Computed values

With DFT (r2SCAN), we obtain for V$_{4}$Zn$_{2}$O$_{9}$ (space group P1, no. 1) a total magnetic moment per atom of 0.4 Bohr magnetons per atom.
With BEEF-vdW, we obtain for Sr$_{2}$Fe$_{2}$OSe$_{2}$F$_{2}$ (space group I4/mmm, no. 139) (collinear AFM, moments changing sign from one (101) plane to the next) a total magnetic moment per atom of 0.0 Bohr magnetons per atom.
Calculations on Hf3VCo4 (space group P4/mmm) with DFT (PBEsol) (remark: doubtful) yield a magnetocrystalline anisotropy energy (positive for an easy axis) of -0.044 meV/atom and a MCA energy density (+ easy axis, − easy plane) of -0.495 MJ/m³.
With DFT (PBEsol), we obtain for CrZn (space group P4/nmm, no. 129) (two-up, two-down spin sequence) a theoretical E$_{g}$ of 0.0 eV.
Calculations on Hg$_{2}$Cd$_{2}$S$_{2}$TeSe (space group P4/mmm, no. 123) with MS-B86bl yield an electronic density of states near the Fermi level (within about 0.2 eV) of 0.309 states/eV per atom.
Calculations on Pt$_{2}$CoAl$_{3}$ (space group P4/mmm, no. 123) with DFT-LDA (remark: doubtful: it includes the strain energy of another functional's geometry) yield an enthalpy of formation of -0.8 eV/atom.
With DFT (r2SCAN), we obtain for KLaSn2O6 (space group P4/mmm) a B$_{0}$ of 169 GPa.
Calculations on NbSe (space group P-6m2) with DFT (PBEsol) yield an electronic density of states near the Fermi level (within about 0.2 eV) of 0.669 states/eV per atom and a Fermi-surface average of v$_{F}$ of 5.158 10⁵ m/s.
With CAM-B3LYP, we obtain for PbSnSSe (space group Pmm2, no. 25) a theoretical E$_{g}$ (direct) of 3.172 eV.
Calculations on Y$_{5}$ScNi$_{2}$Zn$_{4}$ (space group C2/m, no. 12) (+3% biaxial (001) strain at constant perpendicular cell length) with DFT (r2SCAN) yield an electronic density of states near the Fermi level (within about 0.4 eV) of 0.670 states/eV per atom, a strain energy of 18.61 meV/atom and an average of the two in-plane principal stresses (tension taken as positive) of 4.492 GPa.
Calculations on MgNb$_{2}$B$_{6}$ (space group P6/mmm, no. 191) with vdW-DF-cx (remark: doubtful: it includes the strain energy of another functional's geometry) yield an enthalpy of formation of -0.7 eV/atom.
With DFT (r2SCAN), we obtain for CrMnPt6 (space group P4/mmm) (+1% biaxial strain in the (110) plane) a V/N of 15 Å^3/atom.
Calculations on AuAlSe$_{2}$ (space group I$\bar{4}$2d, no. 122) with HSEsol yield an electron effective mass m* of 0.10 mₑ.
Calculations on BaYPdNiO$_{5}$ (space group P4mm, no. 99) (under 5 GPa) with PBEsol+DMFT yield a theoretical E$_{g}$ of 0.0 eV.
Calculations on MnIr3O8 (space group R-3m) (+2% uniaxial strain along [11-20]) with rev-vdW-DF2 yield a V/N of 12 Å^3/atom.
With rVV10, we obtain for SnMoS4 (space group Cm) a lattice constant a of 5.953 Å, a b-axis lattice constant of 3.437 Å, a cell length c of 12.35 Å, a mass per unit volume of 4.567 g/cm³, an average nearest-neighbour interatomic distance of 2.536 Å and a β (conventional cell) of 99.42 °.